DFT results

Compound	System	Functional	Remark	Work function of the uncoated surface [eV]
bare (111)-oriented iridium surface	ordered monolayer of the thiol C6HF5S (R-SH → RS* + ½ H2, R = pentafluorophenyl), 3.14 × 10¹⁴ molecules/cm², 2 per cell	optB88-vdW on rev-vdW-DF2 geometries	not checked against measurements; noisy by about 0.05 eV	5.78
bare TiN(100)	ordered monolayer of the phosphonic acid C6H6F9O3P (R-PO(OH)2 → RPO3H* + ½ H2, R = 1H,1H,2H,2H-perfluorohexyl), 3.74 molecules per nm², 2 per cell	optB88-vdW on rev-vdW-DF2 geometries	not checked against measurements; noisy by about 0.05 eV	3.18
bare RuAl(110)	ordered monolayer of the thiol C11H24OS (R-SH → RS* + ½ H2, R = 11-hydroxyundecyl), 3.99 molecules per nm², 1 per cell	optB88-vdW on rev-vdW-DF2 geometries	not checked against measurements; r2SCAN+rVV10's magnetism here may be an artefact; noisy by about 0.05 eV	4.92
bare Cu(110)	ordered monolayer of the phosphonic acid C8H19O3P (R-PO(OH)2 → RPO3H* + ½ H2, R = octyl), 3.72 molecules per nm², 1 per cell	BEEF-vdW on rev-vdW-DF2 geometries	not checked against measurements	4.66